Relaxed structures from a DFT study of Sn at the Σ5 (001) twist grain boundary in fcc Rh

They can include metastable forms and reference structures, such as a clean host or a free molecule. Learned potentials proposed many of the starting structures, and made any amorphous part.

A periodic cell (Rh149Sn), relaxed in r2SCAN with the first 20 atoms held:
150
Lattice="6.0093 6.0093 0 -6.0093 6.0093 0 -1.7949 2.9904 29.013" pbc="T T T"
Rh 1.199 3.612 0.053
Rh 1.199 9.621 0.053
Rh -1.803 6.61 1.849
Rh 4.206 6.611 1.849
Rh 0.623 1.818 2.097
Rh -0.586 4.186 2.097
Rh -4.228 5.393 2.096
Rh 1.781 5.392 2.096
Rh 0.623 7.827 2.097
Rh -3.02 9.035 2.098
Rh 2.989 9.035 2.098
Rh -0.586 10.195 2.097
Rh -1.814 4.178 28.816
Rh -4.18 5.386 28.814
Rh -3.021 7.82 28.818
Rh 2.988 7.82 28.818
Rh -5.389 9.029 28.817
Rh 0.62 9.029 28.817
Rh -1.814 10.187 28.816
Rh -4.18 11.394 28.814
Rh -1.207 2.391 3.909
Rh -2.401 4.82 3.913
Rh 3.609 4.823 3.913
Rh -0.014 6.011 3.913
Rh -3.594 7.206 3.912
Rh 2.412 7.207 3.913
Rh -1.207 8.401 3.908
Rh -0.013 12.023 3.913
Rh 1.203 3.606 3.951
Rh 1.202 9.616 3.95
Rh 0.599 1.796 5.822
Rh -0.609 4.209 5.822
Rh -4.205 5.417 5.824
Rh 1.804 5.417 5.826
Rh -1.803 6.61 5.822
Rh 4.206 6.61 5.823
Rh 0.598 7.805 5.822
Rh -2.998 9.012 5.821
Rh 3.01 9.011 5.822
Rh -0.611 10.218 5.821
Rh -1.197 2.404 7.717
Rh 1.193 3.607 7.724
Rh -2.412 4.802 7.718
Rh -0.003 6.011 7.721
Rh -3.6 7.218 7.72
Rh 2.409 7.218 7.721
Rh -1.198 8.414 7.718
Rh 1.193 9.617 7.722
Rh -2.412 10.811 7.72
Rh -0.002 12.02 7.719
Rh -0.601 4.219 9.62
Rh -4.209 5.411 9.61
Rh 1.8 5.411 9.622
Rh -1.816 6.61 9.61
Rh 4.201 6.602 9.614
Rh -5.41 7.803 9.615
Rh 0.609 7.811 9.619
Rh -3.017 9.019 9.619
Rh 3.001 9.027 9.615
Rh -0.593 10.219 9.615
Rh -1.206 2.405 11.496
Rh 1.196 3.606 11.521
Rh -2.419 4.806 11.525
Rh -0.002 6.015 11.52
Rh -3.604 7.197 11.525
Rh 2.404 7.211 11.52
Rh -1.205 8.414 11.497
Rh 1.195 9.631 11.528
Rh -2.404 10.816 11.518
Rh 0.012 12.026 11.525
Rh -0.682 4.172 13.373
Rh -1.778 6.6 13.355
Rh 4.279 6.648 13.372
Rh -5.4 7.844 13.356
Rh 0.562 7.893 13.374
Rh -2.969 8.938 13.372
Rh 2.991 8.987 13.353
Rh -0.633 10.231 13.355
Rh -4.209 5.41 13.607
Sn 1.8 5.408 13.628
Rh -1.201 2.396 15.416
Rh -1.202 8.405 15.418
Rh 0.005 4.811 15.69
Rh -2.418 5.986 15.662
Rh -4.791 7.187 15.658
Rh 1.213 7.2 15.687
Rh -3.616 9.611 15.688
Rh 2.389 9.623 15.661
Rh 0.018 10.823 15.664
Rh -2.405 12 15.688
Rh -1.807 4.186 17.494
Rh -4.205 5.4 17.518
Rh 1.804 5.401 17.537
Rh -0.607 6.617 17.491
Rh -2.991 7.801 17.495
Rh 3.02 7.813 17.491
Rh -5.42 8.998 17.491
Rh 0.591 9.01 17.496
Rh -1.795 10.193 17.49
Rh -0.595 12.624 17.493
Rh -1.199 2.396 19.404
Rh -0.01 4.799 19.402
Rh -2.398 6.007 19.399
Rh -4.811 7.206 19.401
Rh 1.202 7.213 19.404
Rh -1.199 8.405 19.404
Rh -3.602 9.597 19.402
Rh 2.41 9.603 19.4
Rh -0.004 10.806 19.399
Rh -2.392 12.014 19.401
Rh -1.805 4.2 21.298
Rh -4.204 5.402 21.302
Rh 1.805 5.402 21.299
Rh -0.594 6.603 21.301
Rh -3.003 7.799 21.297
Rh 3.007 7.799 21.297
Rh -5.407 9.011 21.296
Rh 0.603 9.012 21.297
Rh -1.806 10.209 21.296
Rh -0.594 12.612 21.302
Rh 0.008 4.801 23.196
Rh -2.401 5.997 23.197
Rh -4.806 7.21 23.197
Rh 1.204 7.21 23.196
Rh -7.215 8.406 23.194
Rh -1.206 8.405 23.194
Rh -3.604 9.607 23.194
Rh 2.406 9.607 23.195
Rh 0.008 10.809 23.197
Rh -2.4 12.005 23.196
Rh -1.791 4.2 25.091
Rh -4.205 5.409 25.092
Rh -0.599 6.603 25.09
Rh -2.999 7.798 25.09
Rh 3.009 7.797 25.091
Rh -5.413 9.004 25.092
Rh 0.595 9.004 25.092
Rh -1.791 10.211 25.092
Rh -4.206 11.418 25.092
Rh -0.599 12.613 25.089
Rh 0 4.813 27.002
Rh -2.388 6.006 27.001
Rh -4.817 7.2 27.002
Rh 1.192 7.2 27.003
Rh -7.204 8.392 27.003
Rh -1.195 8.392 27.002
Rh -3.601 9.607 26.964
Rh 2.407 9.607 26.964
Rh 0 10.824 27.002
Rh -2.387 12.016 27.002

A periodic cell (Rh149Sn), relaxed in r2SCAN with the first 20 atoms held:
150
Lattice="6.0093 6.0093 0 -6.0093 6.0093 0 -1.7949 2.9904 29.013" pbc="T T T"
Rh 1.199 3.612 0.053
Rh 1.199 9.621 0.053
Rh -1.803 6.61 1.849
Rh 4.206 6.611 1.849
Rh 0.623 1.818 2.097
Rh -0.586 4.186 2.097
Rh -4.228 5.393 2.096
Rh 1.781 5.392 2.096
Rh 0.623 7.827 2.097
Rh -3.02 9.035 2.098
Rh 2.989 9.035 2.098
Rh -0.586 10.195 2.097
Rh -1.814 4.178 28.816
Rh -4.18 5.386 28.814
Rh -3.021 7.82 28.818
Rh 2.988 7.82 28.818
Rh -5.389 9.029 28.817
Rh 0.62 9.029 28.817
Rh -1.814 10.187 28.816
Rh -4.18 11.394 28.814
Rh -1.206 2.39 3.909
Rh -2.4 4.822 3.913
Rh 3.61 4.821 3.912
Rh -0.013 6.012 3.912
Rh -3.594 7.207 3.912
Rh 2.415 7.205 3.913
Rh -1.206 8.401 3.91
Rh 1.203 9.615 3.95
Rh -0.012 12.021 3.913
Rh 1.203 3.607 3.951
Rh 0.6 1.795 5.821
Rh -0.608 4.209 5.82
Rh -4.204 5.416 5.825
Rh 1.806 5.416 5.824
Rh -1.802 6.61 5.822
Rh 4.207 6.609 5.821
Rh 0.6 7.805 5.822
Rh -2.997 9.011 5.821
Rh 3.013 9.012 5.82
Rh -0.609 10.218 5.821
Rh -1.195 2.404 7.713
Rh 1.197 3.606 7.721
Rh -2.409 4.802 7.718
Rh 0 6.009 7.719
Rh -3.6 7.217 7.72
Rh 2.41 7.217 7.719
Rh -1.195 8.413 7.717
Rh 1.197 9.616 7.723
Rh -2.41 10.812 7.719
Rh 0 12.018 7.719
Rh -0.596 4.211 9.619
Rh -4.206 5.41 9.617
Rh 1.803 5.41 9.616
Rh -1.804 6.601 9.612
Rh 4.202 6.607 9.614
Rh -5.404 7.808 9.62
Rh 0.611 7.81 9.617
Rh -3.013 9.016 9.617
Rh 3.001 9.019 9.619
Rh -0.6 10.226 9.617
Rh -1.202 2.404 11.499
Rh 1.198 3.618 11.524
Rh -2.413 4.804 11.523
Rh 0.014 6.003 11.526
Rh -3.613 7.196 11.525
Rh 2.409 7.199 11.521
Rh -1.202 8.412 11.48
Rh 1.211 9.629 11.528
Rh -2.414 10.826 11.526
Rh 0.012 12.025 11.523
Rh -1.793 6.614 13.33
Rh 0.599 7.822 13.329
Rh -2.999 9.005 13.327
Rh -0.611 10.212 13.33
Rh -0.615 4.191 13.356
Rh 4.22 6.627 13.356
Rh -5.423 7.83 13.358
Rh 3.022 8.998 13.356
Rh -4.206 5.408 13.6
Rh 1.804 5.407 13.599
Rh -1.198 2.396 15.41
Sn -1.198 8.407 15.391
Rh -2.435 5.923 15.644
Rh 1.283 7.168 15.643
Rh -3.68 9.642 15.644
Rh 0.041 10.887 15.646
Rh -0.007 4.83 15.662
Rh -4.774 7.213 15.661
Rh 2.378 9.596 15.664
Rh -2.388 11.98 15.661
Rh -1.802 4.183 17.491
Rh -4.202 5.4 17.521
Rh 1.807 5.4 17.518
Rh -0.593 6.603 17.496
Rh -3.001 7.801 17.497
Rh 3.024 7.8 17.49
Rh -5.419 9.009 17.49
Rh 0.606 9.008 17.498
Rh -1.802 10.207 17.498
Rh -0.593 12.626 17.491
Rh -1.197 2.395 19.409
Rh 0.002 4.789 19.404
Rh -2.388 6.005 19.399
Rh -4.815 7.205 19.405
Rh 1.203 7.212 19.4
Rh -1.196 8.405 19.399
Rh -3.598 9.596 19.398
Rh 2.42 9.604 19.403
Rh -0.007 10.807 19.4
Rh -2.398 12.022 19.403
Rh -1.805 4.199 21.297
Rh -4.202 5.401 21.297
Rh 1.807 5.401 21.297
Rh -0.59 6.602 21.299
Rh -3 7.797 21.294
Rh 3.01 7.797 21.297
Rh -5.405 9.012 21.296
Rh 0.605 9.012 21.294
Rh -1.805 10.209 21.294
Rh -0.589 12.613 21.301
Rh 0.009 4.801 23.195
Rh -2.399 5.996 23.196
Rh -4.803 7.21 23.196
Rh 1.205 7.209 23.195
Rh -7.213 8.405 23.194
Rh -1.203 8.405 23.191
Rh -3.601 9.607 23.192
Rh 2.407 9.606 23.193
Rh 0.01 10.809 23.195
Rh -2.398 12.004 23.196
Rh -1.79 4.2 25.091
Rh -4.204 5.409 25.093
Rh -0.599 6.603 25.088
Rh -2.999 7.799 25.089
Rh 3.011 7.797 25.09
Rh -5.413 9.005 25.092
Rh 0.597 9.002 25.091
Rh -1.789 10.21 25.091
Rh -4.205 11.418 25.093
Rh -0.597 12.613 25.089
Rh 0 4.814 27.002
Rh -2.387 6.007 27.001
Rh -4.816 7.2 27.001
Rh 1.192 7.2 27.002
Rh -7.203 8.392 27.004
Rh -1.194 8.392 27.003
Rh -3.601 9.607 26.964
Rh 2.408 9.607 26.964
Rh 0.001 10.823 27.002
Rh -2.387 12.015 27.001

A periodic cell (Rh149Sn), relaxed in r2SCAN with the first 20 atoms held:
150
Lattice="6.0093 6.0093 0 -6.0093 6.0093 0 -1.7949 2.9904 29.013" pbc="T T T"
Rh 1.199 3.612 0.053
Rh 1.199 9.621 0.053
Rh -1.803 6.61 1.849
Rh 4.206 6.611 1.849
Rh 0.623 1.818 2.097
Rh -0.586 4.186 2.097
Rh -4.228 5.393 2.096
Rh 1.781 5.392 2.096
Rh 0.623 7.827 2.097
Rh -3.02 9.035 2.098
Rh 2.989 9.035 2.098
Rh -0.586 10.195 2.097
Rh -1.814 4.178 28.816
Rh -4.18 5.386 28.814
Rh -3.021 7.82 28.818
Rh 2.988 7.82 28.818
Rh -5.389 9.029 28.817
Rh 0.62 9.029 28.817
Rh -1.814 10.187 28.816
Rh -4.18 11.394 28.814
Rh -1.208 2.389 3.91
Rh -2.403 4.819 3.912
Rh 3.607 4.819 3.912
Rh -0.015 6.009 3.913
Rh -3.598 7.204 3.912
Rh 2.412 7.203 3.912
Rh -1.208 8.397 3.909
Rh -0.015 12.019 3.913
Rh 1.201 3.604 3.95
Rh 1.201 9.613 3.95
Rh 0.594 1.79 5.821
Rh -0.614 4.204 5.821
Rh -4.209 5.411 5.825
Rh 1.8 5.41 5.826
Rh -1.807 6.604 5.821
Rh 4.202 6.606 5.82
Rh 0.595 7.799 5.821
Rh -3.003 9.006 5.819
Rh 3.007 9.007 5.82
Rh -0.613 10.213 5.819
Rh -1.203 2.397 7.716
Rh 1.189 3.599 7.723
Rh -2.417 4.796 7.719
Rh -0.007 6.002 7.72
Rh -3.607 7.21 7.719
Rh 2.403 7.209 7.718
Rh -1.202 8.405 7.715
Rh 1.19 9.61 7.72
Rh -2.417 10.803 7.716
Rh -0.008 12.012 7.716
Rh -0.61 4.202 9.621
Rh -4.22 5.398 9.617
Rh 1.794 5.4 9.617
Rh -1.815 6.593 9.612
Rh 4.195 6.59 9.607
Rh -5.41 7.799 9.616
Rh 0.599 7.805 9.616
Rh -3.017 9.007 9.614
Rh 2.985 9.007 9.618
Rh -0.608 10.216 9.616
Rh -1.225 2.371 11.479
Rh 1.203 3.605 11.524
Rh -2.445 4.802 11.518
Rh 0.004 6.001 11.521
Rh -3.623 7.19 11.523
Rh 2.389 7.185 11.527
Rh -1.215 8.405 11.488
Rh 1.191 9.618 11.534
Rh -2.418 10.809 11.526
Rh 0.003 12.004 11.534
Rh -0.653 4.164 13.278
Rh -1.796 6.614 13.334
Rh 4.221 6.619 13.349
Rh -5.428 7.824 13.35
Rh 0.563 7.822 13.341
Rh -2.995 8.98 13.342
Rh 2.998 8.968 13.362
Rh -0.635 10.192 13.365
Rh -4.214 5.396 13.593
Rh 1.813 5.399 13.574
Rh -1.217 2.358 15.399
Rh -1.153 8.382 15.402
Sn 0.037 4.862 15.599
Rh -2.461 6.022 15.648
Rh 1.302 7.262 15.633
Rh -4.799 7.217 15.656
Rh -3.545 9.609 15.661
Rh 2.414 9.669 15.665
Rh 0.035 10.84 15.659
Rh -2.4 11.97 15.658
Rh -1.802 4.199 17.511
Rh -4.198 5.426 17.529
Rh 1.847 5.42 17.547
Rh -0.591 6.659 17.503
Rh -2.981 7.818 17.488
Rh 3.045 7.82 17.487
Rh -5.402 8.995 17.503
Rh 0.617 9.014 17.481
Rh -1.775 10.197 17.49
Rh -0.594 12.634 17.485
Rh -1.181 2.409 19.402
Rh 0.008 4.809 19.393
Rh -2.376 6.014 19.4
Rh -4.789 7.205 19.418
Rh 1.214 7.219 19.396
Rh -1.19 8.429 19.41
Rh -3.592 9.612 19.399
Rh 2.408 9.607 19.404
Rh 0.004 10.818 19.405
Rh -2.367 12.031 19.409
Rh -1.795 4.207 21.294
Rh -4.193 5.414 21.297
Rh 1.816 5.411 21.298
Rh -0.582 6.613 21.3
Rh -2.989 7.808 21.3
Rh 3.017 7.807 21.297
Rh -5.395 9.02 21.295
Rh 0.618 9.021 21.296
Rh -1.794 10.214 21.296
Rh -0.587 12.621 21.303
Rh 0.018 4.807 23.196
Rh -2.39 6.002 23.197
Rh -4.797 7.218 23.197
Rh 1.212 7.217 23.197
Rh -7.206 8.412 23.192
Rh -1.195 8.411 23.193
Rh -3.594 9.614 23.194
Rh 2.415 9.615 23.193
Rh 0.017 10.816 23.199
Rh -2.393 12.012 23.198
Rh -1.786 4.206 25.091
Rh -4.2 5.414 25.092
Rh -0.592 6.608 25.089
Rh -2.993 7.802 25.093
Rh 3.016 7.802 25.093
Rh -5.409 9.009 25.092
Rh 0.603 9.009 25.092
Rh -1.784 10.214 25.092
Rh -4.199 11.422 25.091
Rh -0.593 12.617 25.089
Rh 0.003 4.816 27.002
Rh -2.384 6.009 27.002
Rh -4.814 7.202 27
Rh 1.195 7.202 27.002
Rh -7.201 8.395 27.003
Rh -1.191 8.394 27.003
Rh -3.599 9.61 26.964
Rh 2.41 9.61 26.964
Rh 0.003 10.826 27.003
Rh -2.384 12.018 27.001

A periodic cell (Rh149Sn), relaxed in r2SCAN with the first 20 atoms held:
150
Lattice="6.0093 6.0093 0 -6.0093 6.0093 0 -1.7949 2.9904 29.013" pbc="T T T"
Rh 1.199 3.612 0.053
Rh 1.199 9.621 0.053
Rh -1.803 6.61 1.849
Rh 4.206 6.611 1.849
Rh 0.623 1.818 2.097
Rh -0.586 4.186 2.097
Rh -4.228 5.393 2.096
Rh 1.781 5.392 2.096
Rh 0.623 7.827 2.097
Rh -3.02 9.035 2.098
Rh 2.989 9.035 2.098
Rh -0.586 10.195 2.097
Rh -1.814 4.178 28.816
Rh -4.18 5.386 28.814
Rh -3.021 7.82 28.818
Rh 2.988 7.82 28.818
Rh -5.389 9.029 28.817
Rh 0.62 9.029 28.817
Rh -1.814 10.187 28.816
Rh -4.18 11.394 28.814
Rh -1.209 2.393 3.91
Rh 1.201 3.609 3.95
Rh -2.402 4.824 3.912
Rh 3.606 4.824 3.911
Rh -0.015 6.015 3.913
Rh -3.597 7.209 3.912
Rh 2.412 7.209 3.913
Rh -1.208 8.403 3.91
Rh 1.202 9.618 3.95
Rh -0.015 12.024 3.912
Rh 0.595 1.8 5.82
Rh -0.613 4.214 5.819
Rh -4.208 5.421 5.825
Rh 1.8 5.421 5.825
Rh -1.807 6.615 5.821
Rh 4.202 6.614 5.822
Rh 0.595 7.809 5.821
Rh -3.001 9.017 5.819
Rh 3.008 9.017 5.821
Rh -0.612 10.223 5.819
Rh -1.203 2.41 7.715
Rh 1.188 3.614 7.72
Rh -2.417 4.81 7.718
Rh -0.007 6.017 7.72
Rh -3.605 7.226 7.717
Rh 2.403 7.224 7.72
Rh -1.201 8.421 7.716
Rh 1.19 9.622 7.723
Rh -2.417 10.819 7.717
Rh -0.006 12.026 7.717
Rh -0.609 4.22 9.614
Rh -4.218 5.423 9.617
Rh 1.794 5.419 9.616
Rh -1.816 6.613 9.611
Rh 4.199 6.613 9.611
Rh -5.409 7.819 9.617
Rh 0.597 7.82 9.621
Rh -3.024 9.027 9.612
Rh 2.987 9.027 9.617
Rh -0.609 10.237 9.618
Rh -1.211 2.417 11.489
Rh 1.194 3.621 11.527
Rh -2.422 4.827 11.523
Rh 0 6.011 11.522
Rh -3.621 7.207 11.533
Rh 2.394 7.206 11.521
Rh -1.235 8.435 11.479
Rh 1.196 9.659 11.522
Rh -2.427 10.832 11.528
Rh 0.003 12.033 11.533
Rh -0.634 4.198 13.343
Rh -1.791 6.63 13.349
Rh 4.214 6.65 13.34
Rh 0.558 7.866 13.28
Rh -2.995 8.998 13.348
Rh 3.01 9.008 13.335
Rh -5.432 7.848 13.365
Rh -0.646 10.227 13.362
Rh -4.216 5.416 13.594
Rh 1.794 5.396 13.573
Rh -1.218 2.349 15.402
Rh -1.236 8.422 15.401
Sn 1.27 7.171 15.597
Rh -2.339 11.913 15.632
Rh 0.007 4.742 15.662
Rh -2.385 5.995 15.655
Rh -4.773 7.173 15.657
Rh -3.64 9.607 15.66
Rh 2.43 9.667 15.652
Rh 0.069 10.802 15.664
Rh -1.784 4.179 17.49
Rh -4.176 5.396 17.53
Rh 1.828 5.36 17.547
Rh -0.606 6.6 17.501
Rh -2.976 7.801 17.484
Rh 3.067 7.797 17.503
Rh -5.411 8.981 17.493
Rh 0.607 9.007 17.512
Rh -1.781 10.17 17.485
Rh -0.587 12.599 17.48
Rh -1.17 2.389 19.41
Rh 0.009 4.791 19.401
Rh -2.397 5.988 19.416
Rh -4.794 7.201 19.406
Rh 1.217 7.198 19.395
Rh -1.182 8.389 19.402
Rh -3.58 9.575 19.408
Rh 2.421 9.584 19.4
Rh 0.003 10.809 19.404
Rh -2.382 12.004 19.395
Rh -1.793 4.188 21.3
Rh -4.188 5.391 21.297
Rh 1.818 5.392 21.298
Rh -0.581 6.593 21.3
Rh -2.99 7.794 21.299
Rh 3.02 7.789 21.295
Rh -5.398 9.002 21.296
Rh 0.613 9.002 21.295
Rh -1.794 10.2 21.297
Rh -0.581 12.599 21.3
Rh 0.018 4.792 23.198
Rh -2.39 5.989 23.198
Rh -4.796 7.203 23.199
Rh 1.213 7.202 23.196
Rh -7.207 8.397 23.193
Rh -1.196 8.398 23.192
Rh -3.594 9.601 23.194
Rh 2.415 9.598 23.194
Rh 0.019 10.802 23.195
Rh -2.39 11.998 23.196
Rh -1.784 4.195 25.095
Rh -4.198 5.404 25.092
Rh -0.593 6.6 25.089
Rh -2.994 7.794 25.09
Rh 3.017 7.792 25.09
Rh -5.408 8.998 25.093
Rh 0.603 8.999 25.091
Rh -1.785 10.205 25.095
Rh -4.2 11.413 25.092
Rh -0.592 12.606 25.089
Rh 0.003 4.812 27.003
Rh -2.384 6.005 27.001
Rh -4.814 7.197 27.003
Rh 1.196 7.198 27.001
Rh -7.201 8.389 27.003
Rh -1.191 8.389 27.003
Rh -3.599 9.605 26.964
Rh 2.411 9.605 26.965
Rh 0.004 10.82 27.002
Rh -2.384 12.013 27.001

A periodic cell (Rh149Sn), relaxed in r2SCAN with the first 20 atoms held:
150
Lattice="6.0093 6.0093 0 -6.0093 6.0093 0 -1.7949 2.9904 29.013" pbc="T T T"
Rh 1.199 3.612 0.053
Rh 1.199 9.621 0.053
Rh -1.803 6.61 1.849
Rh 4.206 6.611 1.849
Rh 0.623 1.818 2.097
Rh -0.586 4.186 2.097
Rh -4.228 5.393 2.096
Rh 1.781 5.392 2.096
Rh 0.623 7.827 2.097
Rh -3.02 9.035 2.098
Rh 2.989 9.035 2.098
Rh -0.586 10.195 2.097
Rh -1.814 4.178 28.816
Rh -4.18 5.386 28.814
Rh -3.021 7.82 28.818
Rh 2.988 7.82 28.818
Rh -5.389 9.029 28.817
Rh 0.62 9.029 28.817
Rh -1.814 10.187 28.816
Rh -4.18 11.394 28.814
Rh -1.203 2.388 3.909
Rh -2.397 4.819 3.912
Rh 3.611 4.819 3.913
Rh -0.01 6.01 3.912
Rh -3.592 7.204 3.912
Rh 2.418 7.204 3.912
Rh -1.204 8.398 3.909
Rh 1.205 9.613 3.95
Rh -0.01 12.019 3.912
Rh 1.206 3.604 3.95
Rh 0.605 1.791 5.821
Rh -0.603 4.204 5.821
Rh -4.199 5.411 5.825
Rh 1.811 5.412 5.826
Rh -1.798 6.605 5.821
Rh 4.213 6.605 5.821
Rh 0.604 7.799 5.819
Rh -2.992 9.007 5.82
Rh 3.017 9.007 5.818
Rh -0.604 10.213 5.82
Rh -1.187 2.397 7.715
Rh 1.203 3.6 7.723
Rh -2.403 4.796 7.716
Rh 0.007 6.002 7.718
Rh -3.592 7.211 7.72
Rh 2.419 7.211 7.718
Rh -1.189 8.406 7.716
Rh 1.203 9.608 7.719
Rh -2.402 10.805 7.719
Rh 0.008 12.011 7.718
Rh -0.594 4.206 9.616
Rh -4.195 5.397 9.617
Rh 1.813 5.402 9.617
Rh -1.795 6.591 9.612
Rh 4.215 6.599 9.609
Rh -5.39 7.802 9.617
Rh 0.622 7.801 9.612
Rh -3 9.008 9.621
Rh 3.006 9.009 9.617
Rh -0.588 10.215 9.616
Rh -1.194 2.392 11.489
Rh 1.212 3.611 11.523
Rh -2.404 4.798 11.532
Rh 0.026 5.998 11.528
Rh -3.599 7.168 11.519
Rh 2.413 7.196 11.525
Rh -1.17 8.392 11.478
Rh 1.22 9.62 11.535
Rh -2.4 10.82 11.522
Rh 0.021 12.004 11.523
Rh -0.609 4.171 13.34
Rh 4.239 6.622 13.343
Rh -5.411 7.821 13.337
Rh -2.96 8.963 13.277
Rh -0.612 10.198 13.348
Rh -1.758 6.603 13.362
Rh 0.593 7.831 13.351
Rh 3.031 8.981 13.363
Rh -4.195 5.4 13.593
Rh 1.814 5.42 13.575
Rh -1.177 2.44 15.401
Rh -1.16 8.387 15.401
Rh -0.054 4.893 15.637
Rh -4.826 7.14 15.649
Sn -3.666 9.638 15.598
Rh -2.462 6.005 15.662
Rh 1.244 7.199 15.657
Rh 2.378 9.634 15.659
Rh -0.008 10.812 15.657
Rh -2.402 12.065 15.661
Rh -1.809 4.208 17.48
Rh -4.228 5.402 17.529
Rh 1.787 5.438 17.548
Rh -0.614 6.637 17.485
Rh -3.001 7.8 17.511
Rh 3.017 7.827 17.492
Rh -5.461 9.01 17.505
Rh 0.582 9.006 17.485
Rh -1.789 10.208 17.502
Rh -0.611 12.628 17.49
Rh -1.222 2.4 19.41
Rh -0.014 4.806 19.394
Rh -2.399 6.001 19.404
Rh -4.815 7.223 19.402
Rh 1.186 7.233 19.41
Rh -1.21 8.419 19.402
Rh -3.611 9.609 19.393
Rh 2.399 9.606 19.405
Rh 0.001 10.822 19.417
Rh -2.404 12.019 19.4
Rh -1.813 4.21 21.296
Rh -4.216 5.41 21.297
Rh 1.797 5.409 21.298
Rh -0.6 6.609 21.301
Rh -3.008 7.806 21.295
Rh 3.003 7.806 21.296
Rh -5.414 9.019 21.295
Rh 0.595 9.015 21.299
Rh -1.812 10.216 21.295
Rh -0.6 12.622 21.305
Rh 0.002 4.806 23.195
Rh -2.407 6.002 23.195
Rh -4.81 7.217 23.198
Rh 1.199 7.215 23.197
Rh -7.219 8.413 23.193
Rh -1.211 8.411 23.192
Rh -3.608 9.613 23.194
Rh 2.401 9.613 23.197
Rh 0.001 10.815 23.198
Rh -2.406 12.012 23.197
Rh -1.795 4.206 25.091
Rh -4.21 5.413 25.092
Rh -0.602 6.607 25.093
Rh -3.004 7.801 25.089
Rh 3.007 7.802 25.091
Rh -5.417 9.009 25.091
Rh 0.593 9.007 25.092
Rh -1.795 10.212 25.091
Rh -4.209 11.422 25.092
Rh -0.603 12.617 25.092
Rh -0.002 4.816 27.003
Rh -2.389 6.008 27
Rh -4.819 7.202 27.003
Rh 1.191 7.202 27.002
Rh -7.205 8.395 27.003
Rh -1.197 8.394 27.003
Rh -3.604 9.609 26.964
Rh 2.406 9.609 26.965
Rh -0.002 10.825 27.002
Rh -2.389 12.018 27.002
